crystal & symmetry & method & result \\
\hline
Rb2AuBi & Cmcm & DD-r2SCANH with spin-orbit coupling & calculated band-gap energy 1.7 eV \\
rhombohedral LiBeH$_{3}$ & R$\bar{3}$c & r2SCAN & formation energy per atom -0.2 eV atom⁻¹ \\
tetragonal LiAgIn$_{2}$Po$_{4}$ & I$\bar{4}$ & r2SCAN & mass density 6.64 g/cm³; energy above the lowest-energy combination of other phases 6 meV atom⁻¹; crystal binding energy relative to isolated atoms 2.63 eV atom⁻¹ \\
tetragonal CuAlSi$_{2}$As$_{4}$ & I$\bar{4}$ & HSEsol & formation energy per atom -0.3 eV atom⁻¹ \\